Computed values

LC-ωPBE-D3(BJ)/SMD//B3LYP-D4 run on aqueous cleavage of the Si-O bond of SiH2(OSiH3)-OSiH3 (a cluster model of hydrogen silsesquioxane) by water (helped by H3PO4), 3 further explicit waters, etchant at 1 mol/L, associative path (remark: this method missed its lab check) finished: largest free energy barrier at 25 °C measured from the reactants or any preceding minimum = 71.9 kJ/mol, log10(k_Eyring/s⁻¹) per bond at 25 °C with 1 mol/L etchant = 0.2
r2SCAN+rVV10//rev-vdW-DF2 run on reaction Ru(CH2)Cp(CO)2* → RuCp(CO)2* + CH2* on Ru(0001) (remark: this method puts whole depositions too far uphill) finished: ΔEr (each adsorbed species calculated separately) = -0.79 eV
ωB97M-V//ωB97X-D3(BJ) run on gas-phase elimination of atomic fluorine from HfF(NH3)⁺ yielding Hf(NH3)⁺ (remark: not checked against measurements; spin-contaminated) finished: dissociation energy at 0 K = 6.52 eV
HSE06 on r2SCAN geometries run on amorphous ternary oxide containing gallium and zinc in a mole ratio of 1 to 2, O atom (bonded to 4 Zn; 3.74 Å from the defect) at an O vacancy holding one H (charge +1; as H on metal; the missing O was bonded to 2 Ga and 1 Zn; nearest metals Ga at 1.7 Å, Zn at 2.9 Å, Ga at 3.0 Å, Zn at 3.4 Å and Zn at 3.4 Å) (remark: such values missed their lab check; a learned potential made the glass) finished: C_Q(¹⁷O) = 4.61 MHz
RPBE//r2SCAN+rVV10 run on bare anatase TiO2(101), etch step *Ti + *OH + HF(g) → *Ti-F + H2O(g) (HF turning OH into H2O; once the site has reacted with 1 HF), 1.16 nm² cell (remark: not checked against measurements; the barrier may be largely the molecule's release from another site) finished: energy barrier from the adsorbed state = 0.29 eV, energy of the TS referenced to the separated reactants = 0.07 eV, activation energy of the reverse reaction, measured from the adsorbed products = 0.53 eV
r2SCAN+rVV10 run on InGaZnO4 (amorphous, bare surface), surface O atom (bonded to H, Ga and In; 0.1 Å below the adsorbate-free surface's top heavy atom) beside reacted HF (split into F (on In and Zn) and H (on O)), coverage 0.86 per nm² (remark: one small patch, and a learned potential made the glass; other products may be lower) finished: bond distance R(O–H) = 0.96 Å, bond distance R(O–Ga) = 1.91 Å, bond distance R(O–In) = 2.13 Å
scalar-relativistic LDA run on free pair of neutral carbon and lanthanum atoms, lowest electronic state found, head-on collision, by centre-of-mass energy (remark: not checked against measurements) finished: internuclear separation at closest approach for E = 1000 eV = 0.4374 Å, internuclear separation at closest approach for E = 3000 eV = 0.2795 Å
r2SCAN+rVV10//rev-vdW-DF2 run on elementary step Al(N(CH3)2)(CH3)2* → Al(CH3)2* + N(CH3)2* over γ-TiAl(110) with Al termination (remark: the same calculation in rev-vdW-DF2 missed its lab check; the slab's lower magnetic state isn't used; further bonds break past the saddle) finished: transition-state energy relative to the adsorbed reactant = 0.79 eV, transition-state energy referenced to the vapour-phase reactant = -1.20 eV
transition-state theory with Eckart tunneling on ωB97M-V//ωB97X-D3(BJ) run on the gas-phase protolysis WH2Cp2 + N2H4 → WH(NH2NH)Cp2 + H2 (remark: this method missed its lab check on rates) finished: log10 rate constant (cm3 molecule-1 s-1, 100 °C, high-P limit) = -50.1, log10 rate constant (cm3 molecule-1 s-1, 200 °C, high-P limit) = -42.5, log10 rate constant (cm3 molecule-1 s-1, 300 °C, high-P limit) = -37.5, log10 rate constant (cm3 molecule-1 s-1, 400 °C, high-P limit) = -33.9
rev-vdW-DF2//r2SCAN+rVV10 run on clean (110) facet of W, reaction HfCpCl3 → C5H4Cl3Hf* + H* (by C-H scission; HfCpCl3 = trichloro(cyclopentadienyl)hafnium) at a full inhibitor layer of butanethiol (bound by BuSH → C4H9* + S* + ½ H2; 2.7 per nm²), 1.48 nm² cell (remark: not checked against measurements; the inhibitors move aside, over an unknown barrier) finished: transition-state energy referenced to the reactants at infinite separation = 0.54 eV, reaction barrier from the adsorbed state = 1.21 eV, ΔETS, inhibited minus uninhibited surface, each at its best site = 2.99 eV, reaction energy before product desorption, relative to the separated reactants = -0.39 eV
rev-vdW-DF2 run on the reaction CH3CHC* → CH2CHC* + H* on Si-terminated NiSi2(111) finished: d(C–H) at the transition state for the bond being cleaved = 1.53 Å, ν‡ (magnitude of the imaginary frequency, fixed slab) = 871 cm⁻¹, net Bader charge on the adsorbate in the activated complex = -1.57 e, ΔZPE‡ (forward) = -0.17 eV
HSE06 on r2SCAN geometries run on amorphous Ga-Zn oxide (Ga:Zn = 2:1), Ga atom (bonded to 4 O; 3.53 Å from the defect) at an O vacancy holding one H (charge +1; as H on metal; the missing O was bonded to 3 Ga; nearest metals Ga at 1.8 Å, Ga at 2.0 Å, Ga at 2.3 Å, Zn at 3.2 Å and Ga at 3.3 Å) (remark: such values missed their lab check; a learned potential made the glass) finished: ⁷¹Ga quadrupole coupling constant (C_Q) = 23.8 MHz
r2SCAN run on alpha-quartz silica, B-Li pair (B_{Si}–Li_{i}), charge 0, C1 but nearly C2 symmetry, atom: the defect's B, with 4 O and 1 Li as neighbours finished: largest principal self-force constant with all other atoms frozen = 34.1 eV/Å², second-largest eigenvalue of the single-atom Hessian (all other atoms frozen) = 28.0 eV/Å², self-force constant along the softest principal axis with the rest of the lattice frozen = 21.6 eV/Å²
r2SCAN+rVV10 run on unpassivated Ir(111) surface, reaction HfCl4 → HfCl3* + Cl* (dissociative adsorption), 1.02 nm² cell (remark: the saddle may be that of another motion) finished: ZPE contribution to the surface reaction barrier Ea, referenced to the adsorbed reactant = -0.02 eV, ΔE_ZPE of the TS with respect to the separated reactants = 0.01 eV
HSE06 on r2SCAN geometries run on Ga-atom interstitial in amorphous SiCN:H film material with hydrogen concentration of 21 at.%, charge 0, mean over cells' lowest sites (remark: not checked against measurements; the glass is a bond-switching model; the guest binds to a flaw of the glass in some cells; the glass settled further in some cells) finished: solution energy relative to a free gallium atom = -2.45 eV
LAK on r2SCAN geometries run on SiGe (space group F-43m) doped with 7.3×10²⁰ cm⁻³ P occupying 3.12% of the Ge sublattice, ordered alloy, periodic array of neutral dopants, at the undoped r2SCAN lattice, no spin-orbit coupling (remark: not checked against measurements) finished: v_doped/v_undoped (band velocity at the Fermi surface, supercell folding corrected) = 0.94, unfolded-band spectral weight at kF = 85 %, P-projected weight of the band at EF = 6.2 %, site-projected band weight at the Fermi surface (replaced atom, before doping) = 1.7 %
DD-PBE0 on HSE06 geometries run on 4H-silicon carbide, H-H pair (H_{i}–H_{i}), 4H polytype, charge -1, spin 1/2, about C1 symmetry, nucleus: Si with 4 C at 1.89 to 1.90 Å and 1 H at 1.95 Å, 1.95 Å from the atom with the most spin (remark: this charge is never the stable one) finished: ∫(ρ↑ − ρ↓) dV over the atom's Voronoi cell = 0.016 electrons
optB88-vdW//rev-vdW-DF2 run on SiH2OC(CH3)(CHC(CH3)(O)) adsorbed on Ni(111) (remark: the same calculation in rev-vdW-DF2 missed its lab check; some starts fell apart, so it may be short-lived) finished: ΔE_form (ref. CH4(g), H2O(g), SiH4(g), H2(g)) = 2.53 eV
r2SCAN-D4//ωB97X-D3(BJ) run on the gas-phase dissociative electron attachment e⁻ + CF2ClBr → CF2Br + Cl⁻ (remark: not checked against measurements) finished: thermochemical reaction threshold ΔE(0 K) = -0.28 eV
transition-state theory on HSE06-D3(BJ)//r2SCAN+rVV10 run on β-Si3N4(0001) with 6.0 OH and 6.0 NH per nm², reaction O-H* + MoO2Cl2 → O-MoO2Cl* + HCl at a full inhibitor layer of bis(dimethylamino)dimethylsilane (bound by SiMe2(NMe2)2 + H* → SiC4H12N* + C2H7N; 2.0 per nm²), less one molecule per cell,, 1.50 nm² cell, gas at 10 Pa (remark: not checked against measurements; the slab has a lower form; with estimated vibrations) finished: log10 of the net rate per site in s⁻¹ at 250 °C, ignoring competing reactions = 0.4, log10 of the net rate per site in s⁻¹ at 400 °C, ignoring competing reactions = 0.3, log10 of the net rate per site in s⁻¹ at 550 °C, ignoring competing reactions = 0.3
r2SCAN with semicore states run on a-In–Ga–Zn–O with cation ratio In:Ga:Zn = 2:2:1, Ga atom (bonded to 4 O at 1.83 to 1.88 Å) (the lower in coupling of 2 such), defect-free, quenched sample 1 (remark: such values missed their lab check; a learned potential made the glass) finished: ⁷¹Ga quadrupole coupling constant (C_Q) = -20.1 MHz
r2SCAN run on oxygen vacancy near the a-HfO2/a-InGaZn4O7 interface, 5.5 Å into the amorphous HfO2 from interface 2, total charge +2, reaction: H in the O vacancy + H on a nearby anion → the vacancy + H2 (remark: one path at one site in one model; the H2 is bound to the site; more than one step, with one saddle converged; the reactants have a lower arrangement; only H's modes are counted; not checked against measurements) finished: ΔZPE of the forward barrier for H = -0.139 eV, ΔE_ZPE‡ (forward, D) = -0.098 eV, ZPE(transition state) − ZPE(final state) for hydrogen = -0.082 eV, ZPVE correction to the reverse reaction barrier with D = -0.058 eV, ΔZPE of reaction for H = -0.057 eV, zero-point energy contribution to ΔE of reaction, with deuterium = -0.040 eV
scalar-relativistic LDA run on free pair of neutral silver and cesium atoms, lowest electronic state found, head-on collision, by centre-of-mass energy (remark: not checked against measurements) finished: internuclear separation at closest approach for E = 1 eV = 2.110 Å, internuclear separation at closest approach for E = 3 eV = 1.981 Å, internuclear separation at closest approach for E = 10 eV = 1.758 Å, internuclear separation at closest approach for E = 30 eV = 1.511 Å, internuclear separation at closest approach for E = 100 eV = 1.230 Å, internuclear separation at closest approach for E = 300 eV = 0.987 Å
ωB97M(2) with measured sublimation enthalpies and rev-vdW-DF2's formation energy of the solid run on reaction 15/4 [AlH(CH3)2]2(g) + TiI4(g) → Al3Ti(s) + 4 Al(CH3)2I(g) + 1/2 AlH2(CH3)(g) + 13/2 CH4(g) (remark: the same calculation in ωB97M-V missed its lab check) finished: ΔrH(298 K) = -2.85 eV